With optPBE-vdW, we obtain for a neutral Sn-on-Zr antisite in a sheet of ZrSnS4 (36-atom cell) a calculated maximum gap around the Fermi energy of 1.173 eV and a calculated energy separation between the highest filled and lowest empty states of 1.173 eV.
Calculations on a neutral Sb-site vacancy (VSb) (site 1 of 3) in Al2In2PSb3 (Pm) (32-atom supercell, elemental reference states) with HSE06 hybrid DFT (remark: doubtful: it includes the strain energy of another functional's geometry) yield an E_form of 1.7 eV.
With HSE12s, we obtain for BiPdEr (F-43m) a net magnetization of 1.0 μ_B/atom.
Calculations on the (001) Ir2Ba surface (P4332) (d_slab = 6.7 Å) with r2SCAN meta-GGA yield a WF of 3.2 eV.
Calculations on PdHfSi (Pnma) with WC yield a calculated energy separation between the highest filled and lowest empty states of 0.000 eV.
Calculations on TaZrSrBaO6 (F-43m) with HSE06 hybrid DFT yield a heat of formation of -3.1 eV per atom.
With GGA-PBEsol, we obtain for the (010) ordered Cd0.25Zn0.75S surface (Cm) (d_slab = 7.7 Å) a CBM depth below vacuum of 3.8 eV.
Calculations on a Cd atom occupying an Ag lattice site (CdAg) in BiAgLa2 (P4/mmm) (1 of 8 replaced) with MACE-MPA-0 (machine-learned potential) yield a substitutional energy of -0.1 eV.
Calculations on the (010) surface of TaNbMo2 (Cmm2) (4.6 Å film) with HSE06 hybrid DFT yield a density of electronic states g(E) within roughly 0.2 eV on either side of the Fermi level of 0.899 states/eV per atom.
With r2SCAN meta-GGA, we obtain for a neutral Ni-site vacancy (VNi) in Al9Ni2 (P21/c) (44 atoms per supercell) a density of electronic states g(E) within roughly 0.4 eV on either side of the Fermi level of 0.318 states/eV per atom.
Calculations on the (001) surface of NiCu2Sn4 (C2/m) (10.3 Å film) with GGA-PBEsol yield a density of electronic states g(E) within roughly 0.2 eV on either side of the Fermi level of 0.402 states/eV per atom.
Calculations on the (100) InZn2Au2 surface (P4/mbm) (d_slab = 7.8 Å) with HSE06 hybrid DFT yield a calculated E_gap of 0.0 eV.